Calculated properties

Calculations on CaY2Te4 (#164) with r2SCAN+rVV10 yield a net moment of 0.00 μB/atom.